[SevenNet-l3i5 (machine-learned potential)] ordered PbGe1.5Si3.5 [Cm]: bulk modulus B = 56 GPa
[DFT (PBEsol)] NiCo2Mo2Si4 [P3m1]: volume = 13.4 A^3/atom
[r²SCAN+rVV10] PdIrGe [P63/mmc]: density of states N(E) averaged over approximately EF ± 0.2 eV = 0.506 states/eV per atom
[rev-vdW-DF2] WMo3S4Se4 [Pm], -1% biaxial strain in the (001) plane: volume = 18.9 A^3/atom